DFT results

| Crystal | Space group | Method | Bulk modulus [GPa] |
|---|---|---|---|
| Zr3CoBi | P21/m | PET-OMat-S (machine-learned potential) | 85 |